First-principles data

wurtzite aluminum nitride (P6₃mc), complex of an yttrium-on-aluminum substitution and an aluminum monovacancy, charge -2, spin 1/2, about Cs symmetry, nucleus: Y with 4 N at 2.17 to 2.26 Å, part of the defect, 4.51 Å from the atom with the most spin by r2SCAN on HSE06 geometries => integrated spin magnetization in the atom's Voronoi volume 0.002 electrons
p(2×2) asymmetric-dimer reconstruction of clean Ge(100), O atom (bonded to C) of intact adsorbed CO, surface coverage 0.78 nm⁻² by HSE06 ΔSCF on r2SCAN+rVV10 geometries (remark: not checked against measurements; less sure, as electrons probably drifted into a level that the hole pulls down) => O 1s core-level shift (CLS) from the line of O bound to C in gas-phase CO -4.17 eV
elementary step CH₂C(O)CCHCHC* + O* → CHC(O)CCHCHC* + OH* on Pt(111) by harmonic transition-state theory on rev-vdW-DF2 (remark: this method missed its lab check on barriers) => log10 of the site-normalized forward rate constant in s⁻¹ at unit coverages, 200 °C 1.0, log10 of the site-normalized forward rate constant in s⁻¹ at unit coverages, 300 °C 3.1, log10 of the site-normalized forward rate constant in s⁻¹ at unit coverages, 400 °C 4.6, log10(k_rev/s⁻¹) at 300 °C, per site at unit coverages 2.6
the reaction AlH3(N(CH3)3)* → AlH3* + N(CH3)3* on Al/Ni-terminated NiAl(110) precovered with 2.1 PF3 per nm², 0.94 nm² cell by optB88-vdW//rev-vdW-DF2 (remark: the same calculation in rev-vdW-DF2 missed its lab check on clean surfaces' barriers; only an estimate, as no saddle converged; the clean surface's value is doubtful) => ETS(covered) − ETS(clean), both relative to the gas phase -0.18 eV
a free-standing (0001) film of 7 cation layers cut from wurtzite (P63mc) ZnO, 2×2 cell, with 2 × (OH⁻ added on the positive face and H⁺ added on the negative face), doped with 1 Ga for Zn and 1 N for O per 36 Å² cell, dopants in the outermost cation layer at the polarization's positive face by one-shot HSE06 on r2SCAN+rVV10 orbitals and geometries (remark: the same calculation in r2SCAN+rVV10 missed its lab check) => Ga segregation energy from the middle of the slab, negative values favourable -0.375 eV per Ga
Al interstitial in a-Ge₂As₃Se₅, lowest-energy site per supercell, averaged over supercells by r2SCAN+rVV10 on r2SCAN geometries (remark: not checked against measurements; a learned potential made the glass; the guest binds to a flaw of the glass in some cells; a charge between them is left out, as it didn't stay on the guest; inside a band) => ε(+3/+1) − Ev -0.15 eV
vacant oxygen site near the boundary between amorphous SiO₂ and the (2̄01) face of β-phase Ga₂O₃, distance to interface 2 = 1.3 Å, in a-SiO₂, Si coordination number 2 by DFT-r2SCAN (remark: one site in one model; the same calculation in HSE06 missed its lab check) => Hubbard U of the defect level, U_eff, with q = +1 as the middle charge state -0.84 eV
dinickel silicide (Pnma), vacancy-mediated cadmium diffusion, Ni-site species + V_Ni pair, cell setting with b < a < c by PBEsol on r2SCAN geometries (remark: not checked against measurements) => vacancy–solute binding energy, positive for attraction 0.36 eV
TiN(111), with a full layer of O in the places of the next N, and H on one O in three, surface Ti atom (bonded to 3 O and H, and to Cl of the adsorbate; 0.6 Å above the adsorbate-free surface's top heavy atom) beside intact adsorbed TaCl5, coverage 1.08 per nm² by PBEsol ΔSCF on r2SCAN+rVV10 geometries (remark: its lab check passed, but had no case like this; an idealized termination; its calibration, in a metal, may not carry over; a bond of the surface opens) => Ti 2p3/2 core-level binding energy (CLBE, Fermi-level reference, aligned to one measured peak) 455.75 eV
fluorinated α-Al2O3(1-102), with 8.2 terminal F and 8.2 bridging F per nm², etch step *AlF3 + *O + HF(g) + HF(g) → *AlF3-F + *O-H + HF(g), where F is shared with Al (HF splitting its H-F bond over AlF3 and O, with a second HF as the proton's relay), 1.22 nm² supercell by r2SCAN+rVV10 (remark: not checked against measurements; the surface is metastable, as it has a lower form) => ΔE_rxn (separated reactants → separated products) -1.56 eV
adsorbed (CH₃)₂NNH₂ splitting into adsorbed N(CH₃)₂ and NH₂ on Ir(111) predosed with 1.9 (Cp) per nm², supercell area of 1.61 nm² by RPBE//rev-vdW-DF2 (remark: the layer has a lower arrangement that the search missed; any barrier to entering the layer is left out) => ETS relative to the gas-phase reactant 0.49 eV
GeSe in non-crystalline form, reaction Ge-Ge + H2 → Ge-H + H-Ge of one molecule with one Ge-Ge bond, breaking one 2.65 Å bond picked to give a low-energy transition state, where the target Ge bonds to 2 Se and 2 Ge and the outgoing Ge to 2 Se and 2 Ge, making angles of 92°, 114° and 116° with the bond being broken by r2SCAN on r2SCAN+rVV10 geometries (remark: barely checked against measurements; a learned potential made the glass; probably about 0.2 eV too low, to judge by coupled cluster on molecules) => ΔE‡ (relative to the separated gas molecule and glass) 1.29 eV, Ea (from the molecule's lowest state next to the bond) 0.98 eV
reaction Sc(acac)3* → Sc(CH3C(O)CHC(CH2)O)(acac)2* + H* on Sc/Si-terminated ScSi(010) (axes c < a < b), acac: acetylacetonate by rev-vdW-DF2 => length of the breaking C-H bond in the transition state 1.70 Å, magnitude of the imaginary vibrational wavenumber at the saddle point, slab kept rigid 912 cm⁻¹, net Bader charge on the adsorbate in the activated complex -2.52 e, change in forward activation energy on including zero-point energy -0.17 eV
4H-silicon carbide (P6₃mc), complex of a sulfur-on-carbon substitution and a titanium-on-silicon substitution, 4H polytype, charge +1, spin 1/2, on the quasi-cubic site of C and the quasi-cubic site of Si, about Cs symmetry, nucleus: Ti with 4 C at 1.97 to 2.40 Å, 1 S at 2.39 Å and 1 Si at 2.64 Å, part of the defect and with the most spin by DFT-HSE06 (remark: transition-metal guests' couplings missed their lab check; not fully relaxed; much of the isotropic part may be the PAW potential's error; the orbital term is left out, and may be large) => principal value of A(⁴⁷Ti) with the smallest magnitude 21.9 MHz, ⁴⁷Ti principal hyperfine coupling constant (intermediate in magnitude) 21.9 MHz, principal value of A(⁴⁷Ti) with the largest magnitude 57.9 MHz, core spin-polarisation contribution to the ⁴⁷Ti Fermi contact term 42.9 MHz
zinc blende indium(III) phosphide (F4̄3m), complex of a beryllium-on-indium substitution and a magnesium-on-indium substitution, charge 0, atom: Be with 4 P at 2.16 to 2.21 Å, part of the defect by HSE06 ΔSCF on r2SCAN geometries (remark: such values missed their lab check, which had only other elements; one k-point can split like atoms by about 0.3 eV) => Be 1s XPS chemical shift vs. Be on the In site (q = -1) 0.09 eV
amorphous In-Ga mixed oxide with a molar In-to-Ga ratio of 1:2, O atom (neighbours In at 1.99 Å (which has 4 O), In at 2.02 Å (5 O), Ga at 2.05 Å (5 O); 2.85 Å from the defect) at an O vacancy (charge +2; the missing O was bonded to 1 In and 2 Ga; nearest metals Ga at 2.4 Å, In at 2.5 Å, Ga at 2.5 Å, In at 3.1 Å and Ga at 3.6 Å) by DFT-r2SCAN (remark: such values missed their lab check; a learned potential made the glass; includes a lasting rearrangement of the glass) => ¹⁷O quadrupolar coupling constant C_Q 5.27 MHz, EFG tensor asymmetry 0.60
SiO₂(101) (α-cristobalite, 4.9 single silanols/nm²), band of the Hf-C stretch of CH3 bonded to Hf (mixed with the torsion of OH bonded to Si; one mode per cell) at the reacting site after the step O-H* + HfCp2Me2 → O-Hf(C5H5)2Me* + CH4, 1.6 nm² surface cell by DFT-PBEsol (remark: the product may have lower forms) => average length of the bonds undergoing the stretching vibration 2.265 Å
Si2Cl6 adsorbed on Si-terminated tetragonal MoSi2(112) precovered with 6.5 Cl per nm², 1.24 nm² cell by rev-vdW-DF2 (remark: the surface itself rearranges; may include a further rebuilding of the surface) => net adsorbate charge (Bader partitioning of the electron density) 0.00 e, adsorption-induced work function change -0.05 eV, highest adsorbate normal-mode frequency (harmonic approximation) 593 cm⁻¹
substitutional P at a site 2.3 Å below the Ru(101̄1) surface by RPBE on rescaled rev-vdW-DF2 geometries (remark: the same calculation in rev-vdW-DF2 missed its lab check on pure metals) => substitution energy of P for Ru (P referenced to gas-phase PH₃ minus 3/2 H₂, Ru to solid Ru) 0.66 eV, energy change on moving the impurity to this site from an equivalent site 4.4 Å below the surface 0.01 eV
monoclinic ZrO2 (P21/c), Sr on Zr's site next to a vacancy of O, charge -1, spin 1/2, on the O site with 3 Zr at a mean 2.09 Å, about C1 symmetry, nucleus: O with 3 Zr at 2.07 to 2.15 Å, 2.15 Å from the atom with the most spin by r2SCAN on HSE06 geometries => integrated spin magnetization in the atom's Voronoi volume 0.036 electrons
BN (F-43m), interstitial Br, in the lowest form on its migration path by DFT-HSE06 (remark: not checked against measurements) => lowest principal elastic dipole moment at charge +1 and EF = Ev (positive sign: defect expands the lattice) 45.1 eV, P2 (principal elastic dipole components ordered P1 ≤ P2 ≤ P3, positive = expansive), q = +1, EF = E_VBM 48.7 eV, largest principal elastic dipole component, q = +1, Fermi level referenced to and set at the VBM (positive sign for lattice dilation) 80.8 eV
N on Ge's site with added H near the interface of pseudomorphic Si0.5Ge0.5 on Si(001), 3.1 Å into the Si0.5Ge0.5 from interface 1 by TASK (remark: one site in one model; the passivant doesn't stay bonded at the defect; the same calculation in HSE06 missed its lab check) => Et − Ev (0/-1), Si₀.₅Ge₀.₅ 0.46 eV
W(110) with one threefold-site O atom per two top-layer W atoms (2×1 periodicity), S atom (in SH; bonded to H, and to 3 W of the surface) of the adsorbed product of the step H2S → SH* + H* (H2S dissociates at a bond to H), surface coverage 0.88 nm⁻² by PBEsol ΔSCF on r2SCAN+rVV10 geometries (remark: its lab check passed, but had no case like this; the product may have lower forms) => S 2p3/2 core-level binding energy (CLBE, Fermi-level reference, aligned to one measured peak) 162.43 eV
gas-phase insertion MoHCp(CO)3 + SiF2 → Mo(SiHF2)Cp(CO)3 by ωB97X-D3(BJ) => activation entropy ΔS‡ at 298 K and 1 bar relative to the separated reactants, singlet path -168.5 J/(mol K), zero-point term in the enthalpy of activation for the singlet pathway, referenced to separated reactants 2.9 kJ/mol